Within AM05+SOC, MnFe2Al in I4/mmm is found to have a max. atomic spin moment m_s of 2.204 Bohr magnetons and a maximum absolute m_orb over all atomic sites of 0.008 Bohr magnetons.
Ba3SrRh2O8 in P-3m1 was studied in HSE, where its max. atomic spin moment m_s equals 0.593 Bohr magnetons.